Simulation summary

* transition state for F penetration into the Mo(111) surface, between the most stable absorbed states of F at depths ≤ 2.15 Å and 2.15–4.3 Å, at 1.9 atoms/nm²: rev-vdW-DF2 maximum relaxation distance of any host atom 0.48 Å, energy cost of distorting the host lattice 2.30 eV